DFT results

silicon (100) surface in the 2×1 reconstruction with one chlorine atom bonded to each dimer atom, surface Si atom (bonded to Cl and Si, and to 2 F of the adsorbate; level with the adsorbate-free surface's top heavy atom) beside reacted NF3 (split into N (on Si) and 3 × F (on Si)), adsorbate coverage of 0.85 per nm² by r²SCAN on r²SCAN+rVV10 geometries (remark: other products may be lower) → Bader charge on Si in the ground state 2.28 e, atoms-in-molecules (AIM) charge on Si with the core vacancy present and its charge counted 1.97 e